First-principles data

| Formula | Space group | experiment | Functional | Result |
|---|---|---|---|---|
| HgBaAsH | P3m1 | - | hybrid DFT (HSE06) | theoretical band gap 0.55 eV |
| Cu2ZrS4 | P-3m1 | - | DFT (PBEsol) | logarithmic mean energy of the phonons that couple 14.6 meV; London penetration depth without defects 75 nm; coherence length without defects 1475 nm; spread of the superconducting gap over the Fermi surface 203 %; product of λ and the phonons' mean square energy 185 meV² |
| Os₂SrO₆ | P3̄1m | - | DFT (r2SCAN) | largest atomic moment 1.19 μB; magnetisation 0.00 T; lead of parallel spins over the best other order -328 meV per magnetic atom |
| MoTlLiO₄ | R3 | - | DFT (r2SCAN) | electronic permittivity 3.24; lowest optical vibration at Γ 41 cm⁻¹; highest vibration at Γ, with the longitudinal shift 938 cm⁻¹ |
| Sr4InGe3 | Pmm2 | - | r2SCAN, from the Fermi surface | mean plasma frequency 2.28 eV |
| NiBiSe₂ | P4/nmm | - | DFT (r2SCAN) | density 7.22 g/cm³; energy above competing phases 156 meV/atom; cohesive energy 3.20 eV/atom; states at Fermi level 0.62 per eV per atom |
| ZrTiN2 | P4/mmm | - | DFT (PBEsol) | resistivity at 300 K of a square wire 8 nm wide 22.4 μΩ cm |
| MgS | F-43m | MgS (rock-salt, Fm-3m): electronic permittivity = 5.11 | DFT (r2SCAN) | electronic permittivity 3.76 |